Calculated properties

Within PBEsol on HSE06 geometries, Al on Zr's site next to C on O's site in monoclinic ZrO2 (space group P21/c) (charge +2, spin 1/2, on the O site with 3 Zr at a mean 2.09 Å, about C1 symmetry, nucleus: Zr with 7 O at 2.08 to 2.30 Å, 3.21 Å from the atom with the most spin) (remark: the isotropic part lacks core polarization) is found to have an axial ⁹¹Zr hyperfine coupling b (A∥ = a + 2b) of -2.73 MHz.